First-principles data

At the rVV10 level, an ultrathin sheet of ordered SnSe0.25S1.75 shows a calculated E_gap of 1.22 eV.
According to DFT-PBE, Li4YNbO6 (C2) has a heat of formation of -2.58 eV/atom.